DFT results

first transition state in the aqueous cleavage of the In-O bond of In(OH)2(H2O)-OGa(OH)2(H2O) (a cluster model of an oxide of In, Ga, Zn or Sn, such as IGZO or ITO) by HCl, 3 further explicit waters, etchant at 1 mol/L, its parts already together, a path on which the metal first binds the new group; at this point: In-Cl forms by B3LYP-D4/C-PCM → ∠(incoming group···central atom–leaving group) 80 °
TS1 for Y-O cleavage of YF₂(H₂O)-OY(OH)₂(H₂O) (Y₂O₃ cluster model) by HF + H₃O⁺ in aqueous solution, 3 further explicit waters, etchant at 1 mol/L, its parts already together, a path on which the metal first binds the new group; at this point: Y-F forms by B3LYP-D4/C-PCM → ∠(incoming group···central atom–leaving group) 68 °